DFT results

Formula & Symmetry & System & Method & Remark & Result \\
\hline
bare (111) slab of bixbyite-phase In$_2$O$_3$ & - & surface In atom (bonded to 5 O, and to F of the adsorbate; 1.2 Å below the adsorbate-free surface's top heavy atom; one of 4 alike) beside reacted MoF6 (split into F5MoO (with O from the slab, on In) and F (on In)), surface concentration Γ = 0.56 nm⁻² & r2SCAN on r2SCAN+rVV10 geometries & other products may be lower & ground-state Bader charge of In 1.95 e; Bader atomic charge q(In) in the core-hole final state, hole charge counted 2.39 e; initial-state ΔBE(In 3d5/2) range across like atoms (max − min) 0.37 eV \\
an extra In atom in amorphous CaMgSi2O6 & - & charge +1, mean over cells & r²SCAN & a learned potential made the glass & Q$_{Bader}$(In) at the initial minimum of the migration path 0.81 e; M$_{tot}$ at the migration IS 0.0 μB; nearest-neighbour distance of In in the initial state of migration 2.34 Å; strain energy of the amorphous host at the initial state of the hop 0.97 eV \\
excess In atom in non-crystalline Y$_2$O$_3$ & - & q = +1, cell-to-cell mean & r²SCAN & a learned potential made the glass & Bader charge of In at the highest-energy point of the migration path 0.65 e; total magnetization at the diffusion saddle point 0.0 μB; distance between In and the closest neighboring atom in the activated state of migration 2.08 Å; strain energy of the amorphous host at the migration saddle point 3.48 eV \\
cubic ZrC & Fm$\bar{3}$m & migration of the In interstitial & r²SCAN & - & Bader charge of In in the lowest-energy configuration -0.30 e; μ(In) in the lowest-energy state 0 μB; ground-state relaxation volume 25.5 Å³; closest In-C contact in the lowest-energy structure 2.26 Å; closest In-Zr contact in the lowest-energy structure 2.61 Å \\